Relaxed structures from a DFT study of interstitial Na at the threading mixed (a+c) dislocation in GaN (P63mc)

They can include metastable forms and reference structures, such as a clean host or a free molecule. Learned potentials proposed many of the starting structures, and made any amorphous part.

The defect in the dipole's cell (Ga336N336Na, charge -3), relaxed in r2SCAN:
673
Lattice="19.2073 -19.3712 2.4399 18.9034 19.3712 -3.2153 0 0 10.3674" pbc="T T T"
N 13.845 11.964 -1.989
N 21.743 9.216 -1.757
N 17.039 11.968 -1.765
N 23.379 11.994 -1.764
N 20.23 11.976 -1.699
N 15.742 14.826 -1.604
N 18.864 14.76 -1.559
N 21.998 14.761 -1.582
Ga 28.06 7.449 -1.526
Ga 13.742 10.108 -1.464
Ga 26.475 10.162 -1.369
N 20.682 17.543 -1.366
Ga 15.331 7.266 -1.337
N 17.517 17.58 -1.34
Ga 26.627 4.721 -1.178
Ga 24.93 7.426 -1.217
Ga 16.938 10.103 -1.203
Ga 23.328 10.158 -1.162
Ga 15.427 12.945 -1.171
Ga 24.972 12.916 -1.161
Ga 18.57 7.342 -1.118
Ga 21.773 7.391 -1.085
Ga 20.149 10.129 -1.107
Ga 23.503 4.662 -0.98
Ga 18.634 12.894 -1.041
Ga 21.819 12.907 -1.041
Ga 20.335 4.613 -0.933
Ga 17.302 15.692 -0.859
Ga 20.445 15.675 -0.862
Ga 25.409 1.949 -0.791
Ga 22.269 1.876 -0.7
Ga 35.358 0.981 -0.587
Ga 32.186 1.234 -0.646
Ga 19.125 18.457 -0.64
N 32.582 4.783 -0.378
N 7.094 4.643 -0.264
Ga 12.849 0.54 -0.13
Ga 34.171 3.765 -0.116
N 10.37 4.572 -0.091
Ga 9.891 0.845 0.045
N 8.875 7.392 -0.049
Ga 3.59 0.925 0.088
Ga 6.749 0.918 0.064
N 10.552 10.184 0.132
N 29.571 4.803 0.235
Ga 16.777 -3.797 0.291
Ga 5.46 3.703 0.282
Ga 8.668 3.671 0.35
N 12.143 7.297 0.262
N 13.756 4.382 0.444
N 27.999 7.476 0.414
Ga 7.224 6.48 0.461
N 13.786 10.102 0.501
Ga 11.94 3.577 0.579
N 15.361 7.243 0.632
N 26.43 10.187 0.574
N 12.213 -4.773 0.726
Ga 31.199 4.057 0.703
Ga 10.441 6.419 0.666
N 24.906 7.427 0.729
Ga 15.405 -6.589 0.821
N 32.019 -4.569 0.817
N 26.596 4.705 0.764
N 18.585 7.322 0.844
N 16.96 10.105 0.763
N 20.148 10.133 0.85
N 23.306 10.171 0.787
N 24.929 12.95 0.787
N 15.453 12.961 0.798
N 10.663 -7.437 0.885
N 17.126 4.489 0.924
Ga 29.624 6.599 0.865
N 21.771 7.382 0.868
Ga 12.113 9.2 0.923
N 18.633 12.916 0.919
N 21.796 12.932 0.912
Ga 31.49 -6.324 1.037
N 20.352 4.585 1.025
N 23.506 4.645 0.969
N 33.555 -1.68 1.113
N 28.627 2.022 1.058
Ga 13.694 6.282 1.059
Ga 28.04 9.271 1.055
N 17.25 15.734 1.095
N 20.404 15.714 1.091
N 7.579 -7.386 1.246
Ga 13.852 -4.053 1.181
N 25.428 1.924 1.161
Ga 13.784 11.994 1.206
Ga 12.294 -6.584 1.333
N 9.249 -4.668 1.278
N 30.295 -0.534 1.281
N 32.229 1.333 1.294
N 15.987 1.644 1.331
N 19.137 1.784 1.296
N 22.286 1.852 1.255
Ga 28.203 3.843 1.348
Ga 26.518 6.537 1.286
Ga 15.322 9.139 1.256
Ga 24.903 9.25 1.343
N 19.093 18.501 1.313
N 27.236 -0.748 1.388
N 35.376 1.034 1.372
Ga 16.976 6.382 1.424
Ga 18.543 9.191 1.45
Ga 10.713 -9.242 1.496
N 6.203 -4.607 1.523
N 29.042 -3.398 1.547
N 24.152 -0.894 1.496
Ga 20.204 6.449 1.549
Ga 23.381 6.49 1.5
Ga 21.743 9.226 1.475
Ga 16.988 11.973 1.456
Ga 20.203 11.974 1.529
Ga 23.376 11.991 1.471
Ga 33.38 -3.598 1.604
N 11.206 -1.987 1.566
N 21.021 -0.953 1.587
Ga 15.568 3.522 1.563
Ga 25.123 3.762 1.618
Ga 15.569 14.791 1.644
N 8.079 -1.849 1.703
N 14.746 -1.369 1.686
N 17.866 -1.05 1.685
Ga 18.799 3.652 1.721
Ga 21.987 3.707 1.724
Ga 18.79 14.745 1.67
Ga 21.962 14.748 1.651
Ga 9.189 -6.506 1.788
N 22.934 -3.701 1.836
N 26.053 -3.649 1.761
N 4.932 -1.827 1.798
Ga 35.177 -0.854 1.838
N 12.825 0.569 1.8
N 34.153 3.86 1.82
Ga 10.849 -3.824 1.856
Ga 32.101 -0.646 1.863
Ga 23.927 0.967 1.943
Ga 27.088 1.083 1.855
Ga 30.32 1.384 1.919
Ga 17.475 17.534 1.883
Ga 20.644 17.518 1.862
N 19.822 -3.745 1.963
Ga 28.911 -1.627 2.044
N 3.617 0.948 2.043
N 6.773 0.943 2.018
N 9.903 0.882 1.996
Ga 20.775 0.917 2.017
N 23.085 -14.721 2.138
N 21.606 -6.492 2.131
N 24.798 -6.466 2.074
Ga 17.645 0.838 2.072
Ga 33.836 1.999 2.131
N 19.916 -14.72 2.206
N 24.838 -11.967 2.248
N 23.27 -9.231 2.225
N 28.068 -6.421 2.192
N 16.749 -3.881 2.226
Ga 7.798 -3.706 2.155
Ga 25.811 -1.775 2.179
Ga 14.647 0.581 2.235
N 5.482 3.722 2.24
N 21.639 -11.982 2.264
N 20.095 -9.253 2.336
N 26.496 -9.199 2.288
N 18.467 -6.541 2.341
Ga 4.682 -3.687 2.296
Ga 22.662 -1.832 2.278
N 8.694 3.699 2.312
N 16.793 -14.664 2.393
N 18.483 -11.974 2.43
Ga 19.518 -1.879 2.384
Ga 12.875 -1.393 2.4
Ga 9.717 -1 2.397
N 7.24 6.486 2.421
Ga 24.579 -4.579 2.53
Ga 27.811 -4.476 2.454
Ga 16.374 -2.035 2.508
Ga 3.381 -0.917 2.536
Ga 6.545 -0.925 2.479
N 11.964 3.593 2.532
N 31.087 3.805 2.518
Ga 19.631 -18.448 2.573
N 16.945 -9.26 2.607
Ga 21.441 -4.623 2.617
N 10.472 6.422 2.632
Ga 21.492 -15.68 2.746
Ga 11.565 1.703 2.722
Ga 8.395 1.824 2.744
Ga 5.228 1.857 2.738
N 15.349 -11.938 2.75
Ga 23.24 -7.367 2.781
Ga 26.466 -7.297 2.815
N 15.345 -6.562 2.759
Ga 18.366 -4.687 2.82
Ga 2.062 1.851 2.769
N 29.56 6.554 2.802
Ga 18.351 -15.678 2.857
Ga 20.075 -12.92 2.944
Ga 23.238 -12.9 2.854
Ga 21.707 -10.151 2.917
Ga 24.891 -10.11 2.887
Ga 20.088 -7.413 2.914
Ga 32.691 4.693 2.867
N 12.147 9.167 2.898
Ga 28.103 -10.098 3.036
N 13.801 -9.241 3.006
N 31.446 -6.391 2.982
N 13.729 -3.777 2.999
Ga 7.11 4.622 2.957
N 13.755 6.274 3.037
N 27.991 9.25 2.994
Ga 18.561 -10.169 3.106
Ga 10.368 4.535 3.121
N 13.948 11.863 3.15
Ga 16.948 -12.897 3.179
N 12.221 -11.893 3.191
Ga 16.974 -7.445 3.218
Ga 29.748 -7.267 3.184
N 26.463 6.502 3.229
Ga 8.86 7.388 3.165
N 15.395 9.088 3.223
N 12.229 -6.526 3.273
Ga 15.316 -4.726 3.315
N 28.107 3.765 3.284
N 24.878 9.238 3.288
Ga 10.504 10.199 3.343
Ga 15.426 -10.15 3.442
N 10.656 -9.205 3.436
N 17.018 6.347 3.388
N 23.351 6.463 3.449
N 18.577 9.175 3.409
N 21.746 9.215 3.427
N 17.055 11.961 3.422
N 23.381 11.994 3.42
N 33.295 -3.504 3.512
N 15.545 3.511 3.515
Ga 29.712 4.749 3.481
N 20.203 6.423 3.505
Ga 12.094 7.289 3.47
N 20.235 11.976 3.485
Ga 13.844 -12.812 3.592
N 25.059 3.719 3.562
N 15.73 14.808 3.595
N 18.86 14.759 3.626
N 21.997 14.761 3.602
Ga 13.852 -7.45 3.666
N 9.128 -6.462 3.731
N 18.772 3.614 3.68
N 21.941 3.667 3.677
Ga 13.783 4.413 3.676
Ga 28.06 7.45 3.658
Ga 13.768 10.053 3.737
N 10.751 -3.739 3.79
N 35.157 -0.806 3.79
N 32.108 -0.605 3.803
N 27.023 1.051 3.809
Ga 15.341 7.246 3.849
Ga 26.475 10.162 3.814
N 20.679 17.542 3.818
N 17.512 17.574 3.842
Ga 12.283 -10.113 3.865
N 23.859 0.923 3.898
N 30.278 1.337 3.859
Ga 12.364 -4.729 3.973
Ga 31.484 -4.367 3.996
N 28.83 -1.6 3.982
N 17.596 0.791 4.021
N 20.718 0.868 3.97
Ga 26.627 4.72 4.006
Ga 24.931 7.426 3.967
Ga 16.945 10.095 3.98
Ga 23.329 10.158 4.021
Ga 15.436 12.921 4.021
Ga 24.973 12.916 4.023
Ga 10.729 -7.42 4.13
N 7.732 -3.656 4.1
N 25.732 -1.82 4.135
N 33.845 2.077 4.082
Ga 17.098 4.539 4.14
Ga 18.574 7.338 4.066
Ga 21.774 7.39 4.099
Ga 20.152 10.128 4.077
Ga 18.64 12.893 4.145
Ga 21.821 12.907 4.143
N 4.631 -3.645 4.245
N 22.591 -1.885 4.231
N 14.608 0.548 4.168
Ga 23.504 4.661 4.203
N 19.456 -1.938 4.338
Ga 33.504 -1.751 4.345
N 12.82 -1.325 4.334
Ga 28.581 2.076 4.29
Ga 20.336 4.612 4.251
Ga 17.291 15.688 4.323
Ga 20.442 15.674 4.321
N 27.679 -4.587 4.401
N 6.491 -0.878 4.434
N 9.66 -0.949 4.356
Ga 25.411 1.946 4.39
N 19.657 -18.414 4.529
Ga 7.604 -7.389 4.488
Ga 9.278 -4.694 4.523
N 24.516 -4.63 4.48
N 16.365 -2.118 4.457
N 3.338 -0.874 4.489
Ga 30.282 -0.56 4.534
Ga 32.188 1.226 4.536
Ga 19.121 1.825 4.523
Ga 22.27 1.875 4.483
Ga 19.12 18.455 4.542
N 21.371 -4.673 4.565
Ga 27.246 -0.746 4.634
Ga 35.348 0.969 4.595
Ga 15.973 1.722 4.554
N 21.51 -15.658 4.699
N 23.198 -7.395 4.736
Ga 24.153 -0.875 4.726
N 11.503 1.783 4.679
N 2.021 1.892 4.723
N 5.188 1.895 4.693
N 8.358 1.868 4.7
N 18.359 -15.642 4.806
N 23.242 -12.891 4.808
N 24.884 -10.124 4.845
N 26.436 -7.352 4.781
N 18.276 -4.75 4.763
Ga 6.192 -4.623 4.761
Ga 29.247 -3.433 4.764
Ga 11.155 -2.074 4.801
Ga 21.013 -0.919 4.816
N 32.584 4.784 4.806
N 20.066 -12.905 4.893
N 21.684 -10.156 4.867
N 20.03 -7.439 4.861
Ga 8.047 -1.881 4.931
Ga 14.723 -1.284 4.924
Ga 17.855 -0.989 4.908
N 7.091 4.638 4.918
N 28.118 -10.123 5.003
Ga 26.108 -3.623 4.986
Ga 4.9 -1.849 5.027
N 16.922 -12.869 5.121
N 18.521 -10.17 5.051
Ga 22.94 -3.673 5.066
Ga 12.849 0.539 5.054
Ga 34.171 3.763 5.067
N 10.369 4.568 5.093
N 8.866 7.376 5.133
N 16.898 -7.477 5.159
N 29.757 -7.313 5.152
Ga 19.822 -3.707 5.197
Ga 9.891 0.844 5.229
Ga 6.749 0.918 5.248
Ga 18.105 -17.507 5.281
Ga 24.795 -6.42 5.297
N 15.188 -4.818 5.251
Ga 3.589 0.924 5.272
N 10.524 10.129 5.313
Ga 19.964 -14.757 5.441
Ga 23.118 -14.746 5.367
N 15.37 -10.161 5.382
Ga 21.615 -6.461 5.362
Ga 28.043 -6.348 5.402
N 29.569 4.806 5.418
N 12.142 7.285 5.445
N 13.785 -12.831 5.531
Ga 21.671 -11.989 5.497
Ga 24.85 -11.967 5.474
Ga 23.283 -9.21 5.454
Ga 26.488 -9.175 5.508
Ga 16.776 -3.798 5.475
Ga 5.457 3.701 5.466
Ga 8.667 3.669 5.534
Ga 16.864 -14.719 5.633
Ga 20.126 -9.242 5.572
N 13.774 -7.483 5.605
Ga 18.494 -6.512 5.581
N 13.758 4.377 5.629
Ga 7.218 6.472 5.646
N 27.999 7.477 5.597
Ga 18.536 -11.993 5.669
N 13.792 10.078 5.701
N 12.22 -10.135 5.803
Ga 16.996 -9.27 5.849
N 32.032 -4.737 5.786
Ga 11.94 3.575 5.763
Ga 10.438 6.413 5.85
N 15.365 7.233 5.818
N 26.43 10.188 5.758
N 12.213 -4.772 5.91
Ga 31.198 4.063 5.883
N 26.596 4.707 5.947
N 24.905 7.428 5.912
N 16.96 10.103 5.945
Ga 15.419 -11.973 5.992
Ga 15.404 -6.589 6.005
Ga 29.624 6.601 6.049
N 18.586 7.322 6.028
N 20.148 10.134 6.033
N 23.306 10.171 5.971
N 15.428 12.954 5.994
N 24.928 12.95 5.971
N 10.663 -7.437 6.069
Ga 31.559 -6.533 6.09
N 17.128 4.486 6.109
N 21.771 7.383 6.052
Ga 12.111 9.187 6.105
N 18.627 12.916 6.104
N 21.794 12.932 6.096
Ga 13.86 -9.274 6.25
N 28.625 2.025 6.242
N 20.351 4.585 6.209
N 23.504 4.647 6.152
Ga 13.694 6.278 6.243
Ga 28.04 9.272 6.238
N 33.527 -1.722 6.3
N 25.422 1.931 6.343
N 17.25 15.738 6.276
N 20.403 15.714 6.274
Ga 12.29 -11.936 6.434
N 7.58 -7.386 6.43
Ga 13.852 -4.052 6.365
N 22.283 1.854 6.438
Ga 15.324 9.131 6.443
Ga 13.73 12.003 6.406
Ga 12.294 -6.584 6.517
N 9.249 -4.667 6.462
N 30.289 -0.535 6.469
N 32.231 1.321 6.479
N 15.987 1.644 6.516
N 19.136 1.783 6.48
Ga 28.204 3.847 6.53
Ga 26.518 6.538 6.469
Ga 24.903 9.251 6.526
N 19.098 18.502 6.496
N 28.886 -3.339 6.649
N 27.211 -0.727 6.57
N 35.37 1.021 6.554
Ga 16.977 6.378 6.609
Ga 18.542 9.191 6.633
Ga 16.977 11.971 6.638
Ga 10.713 -9.242 6.679
N 6.203 -4.607 6.707
Ga 33.292 -3.673 6.705
N 11.206 -1.986 6.749
N 24.14 -0.889 6.678
Ga 15.565 3.522 6.745
Ga 20.204 6.449 6.733
Ga 23.38 6.491 6.684
Ga 21.742 9.227 6.659
Ga 20.199 11.974 6.713
Ga 23.375 11.991 6.655
N 21.016 -0.951 6.77
Ga 25.12 3.767 6.801
Ga 21.961 14.748 6.834
Ga 15.571 14.799 6.815
N 25.997 -3.636 6.937
N 8.078 -1.848 6.887
N 14.744 -1.37 6.869
N 17.863 -1.05 6.869
Ga 18.799 3.651 6.905
Ga 21.985 3.708 6.908
Ga 18.789 14.745 6.853
Ga 9.189 -6.506 6.972
Ga 10.849 -3.824 7.04
N 22.917 -3.699 7.018
N 4.931 -1.827 6.982
Ga 35.162 -0.874 7.005
Ga 32.098 -0.651 7.046
N 12.824 0.57 6.984
Ga 27.079 1.1 7.038
N 34.153 3.855 7.003
Ga 20.647 17.518 7.045
N 19.815 -3.744 7.146
Ga 23.922 0.971 7.126
Ga 30.322 1.388 7.099
Ga 17.485 17.537 7.068
N 18.068 -17.454 7.235
Ga 28.873 -1.59 7.213
N 3.617 0.948 7.227
N 6.773 0.944 7.202
N 9.902 0.884 7.18
Ga 20.772 0.918 7.201
N 23.084 -14.722 7.322
N 21.604 -6.492 7.315
N 24.792 -6.463 7.258
Ga 7.798 -3.706 7.339
Ga 17.643 0.838 7.255
Ga 33.837 1.993 7.314
N 19.914 -14.722 7.39
N 21.638 -11.983 7.448
N 24.837 -11.968 7.432
N 23.268 -9.232 7.408
N 28.06 -6.382 7.368
Na 30.465 -4.566 7.368
N 16.746 -3.881 7.41
Ga 25.79 -1.759 7.36
Ga 14.646 0.581 7.419
N 5.483 3.723 7.424
N 20.094 -9.254 7.52
N 26.494 -9.199 7.471
N 18.466 -6.541 7.525
Ga 4.681 -3.687 7.48
Ga 22.653 -1.83 7.462
N 8.694 3.701 7.496
N 16.792 -14.665 7.577
N 18.483 -11.975 7.613
Ga 27.687 -4.437 7.622
Ga 19.514 -1.879 7.568
Ga 12.874 -1.392 7.584
Ga 9.717 -0.999 7.581
N 7.242 6.49 7.607
Ga 24.545 -4.581 7.716
Ga 16.372 -2.035 7.692
Ga 3.38 -0.917 7.719
Ga 6.544 -0.924 7.663
N 11.963 3.596 7.716
N 31.087 3.802 7.697
Ga 19.627 -18.45 7.756
N 16.945 -9.26 7.791
Ga 21.43 -4.624 7.801
N 10.472 6.428 7.816
Ga 21.49 -15.681 7.929
N 15.35 -11.937 7.934
N 15.344 -6.562 7.943
Ga 11.564 1.706 7.906
Ga 8.395 1.826 7.928
Ga 5.228 1.858 7.922
Ga 18.348 -15.681 8.041
Ga 23.236 -12.9 8.038
Ga 23.237 -7.369 7.964
Ga 26.468 -7.293 7.993
N 31.418 -6.596 7.997
Ga 18.362 -4.687 8.005
Ga 2.061 1.85 7.952
Ga 32.692 4.689 8.049
N 29.561 6.554 7.986
Ga 20.074 -12.921 8.128
Ga 21.706 -10.152 8.101
Ga 24.888 -10.109 8.07
Ga 20.087 -7.414 8.097
Ga 7.111 4.625 8.142
N 12.14 9.181 8.08
Ga 28.084 -10.123 8.226
N 13.801 -9.241 8.189
N 13.728 -3.777 8.183
N 13.751 6.283 8.221
N 27.991 9.25 8.178
Ga 18.561 -10.169 8.29
Ga 10.368 4.54 8.305
Ga 16.948 -12.897 8.363
N 12.222 -11.893 8.374
Ga 16.973 -7.445 8.401
Ga 29.751 -7.346 8.373
N 26.463 6.502 8.412
Ga 8.863 7.398 8.352
N 15.375 9.119 8.41
N 12.229 -6.526 8.456
Ga 15.314 -4.726 8.499
N 28.108 3.768 8.466
N 24.877 9.238 8.472
Ga 10.515 10.23 8.53
Ga 15.427 -10.15 8.626
N 10.656 -9.205 8.62
N 17.01 6.358 8.573
N 23.35 6.464 8.633
N 18.57 9.18 8.594
N 33.301 -3.47 8.68
N 15.542 3.514 8.698
N 25.058 3.721 8.746
Ga 29.713 4.748 8.665
N 20.2 6.425 8.688
Ga 12.093 7.302 8.655
Ga 13.845 -12.811 8.776
Ga 13.852 -7.45 8.849
N 9.128 -6.462 8.915
N 18.769 3.618 8.864
N 21.939 3.669 8.861
Ga 13.782 4.42 8.859
Ga 12.283 -10.112 9.048
N 10.75 -3.739 8.973
N 35.182 -0.789 8.96
N 32.111 -0.604 8.99
N 27.021 1.058 8.993
N 30.279 1.34 9.04
N 23.858 0.925 9.081
Ga 12.363 -4.729 9.157
N 28.822 -1.589 9.164
N 17.595 0.792 9.205
N 20.717 0.869 9.154
Ga 10.729 -7.42 9.314
N 7.732 -3.655 9.284
N 25.729 -1.815 9.318
N 33.847 2.077 9.266
Ga 17.093 4.545 9.322
N 4.63 -3.645 9.429
N 22.591 -1.883 9.415
N 14.608 0.549 9.351
N 19.456 -1.937 9.522
Ga 33.555 -1.696 9.525
N 12.82 -1.324 9.518
N 9.66 -0.948 9.54
Ga 28.581 2.081 9.473
N 27.694 -4.556 9.585
Ga 31.584 -3.922 9.564
N 16.365 -2.117 9.64
N 6.491 -0.877 9.618
N 19.655 -18.416 9.712
Ga 7.603 -7.388 9.672
Ga 9.278 -4.694 9.707
N 21.372 -4.672 9.75
N 24.518 -4.628 9.667
N 3.34 -0.874 9.673
Ga 30.277 -0.547 9.718
Ga 15.972 1.724 9.737
Ga 19.12 1.827 9.706
Ga 27.238 -0.735 9.821
N 21.51 -15.659 9.883
N 23.199 -7.394 9.919
N 18.276 -4.749 9.947
Ga 6.191 -4.623 9.944
Ga 24.151 -0.873 9.913
N 11.503 1.785 9.863
N 2.023 1.893 9.906
N 5.189 1.896 9.877
N 8.358 1.87 9.884
N 18.357 -15.647 9.989
N 23.243 -12.889 9.992
N 24.886 -10.119 10.029
N 20.03 -7.439 10.044
N 26.442 -7.339 9.961
Ga 29.184 -3.379 10.046
Ga 11.155 -2.074 9.984
Ga 21.013 -0.918 10.001
N 20.066 -12.906 10.077
N 21.684 -10.156 10.051
Ga 8.047 -1.881 10.114
Ga 14.723 -1.283 10.108
Ga 17.855 -0.988 10.092
N 18.521 -10.17 10.235
N 28.121 -10.11 10.194
Ga 26.099 -3.615 10.185
Ga 4.901 -1.849 10.211
N 16.922 -12.87 10.305
N 16.898 -7.477 10.343
N 29.766 -7.27 10.347
Ga 22.94 -3.671 10.254
N 15.189 -4.819 10.435
Ga 19.822 -3.707 10.382
Ga 18.1 -17.513 10.462
Ga 21.615 -6.461 10.546
Ga 24.797 -6.42 10.482
Ga 19.963 -14.759 10.624
Ga 23.118 -14.745 10.551
N 15.371 -10.161 10.566
Ga 23.283 -9.209 10.638
Ga 28.051 -6.342 10.591
N 13.785 -12.833 10.715
Ga 21.671 -11.989 10.681
Ga 24.851 -11.964 10.657
Ga 26.489 -9.166 10.693
Ga 16.864 -14.721 10.817
Ga 20.126 -9.242 10.756
N 13.774 -7.484 10.788
Ga 18.494 -6.512 10.765
Ga 18.536 -11.994 10.852
N 12.22 -10.135 10.987
Ga 16.996 -9.27 11.033
Ga 15.419 -11.975 11.176
Ga 13.86 -9.274 11.433
Ga 12.291 -11.936 11.618
N 18.073 -17.45 12.416
